DFT results

According to r²SCAN, PbCuScSe3 in Cmcm has an E_above_hull of 2 meV/atom, an E_coh per atom of 4.14 eV per atom, a volumetric mass density of 6.80 g/cc and an E_form (SOC) of -1.044 eV per atom.